We ran LAK ΔSCF on r2SCAN geometries on an O atom (neighbours Ga at 1.79 Å (which has 4 O), Zn at 1.92 Å (3 O), Zn at 1.93 Å (4 O); 2.71 Å from the defect) at an O vacancy (charge 0; the missing O was bonded to 1 Ga and 2 Zn; nearest metals Ga at 1.6 Å, Zn at 1.6 Å, Zn at 1.7 Å, Zn at 3.2 Å and Ga at 3.3 Å) in amorphous Ga-Zn oxide (Ga:Zn = 1:5) (remark: not checked against measurements; a learned potential made the glass) and found that its O 1s XPS binding energy shift vs. the mean over O atoms in the defect-free film is 0.19 eV.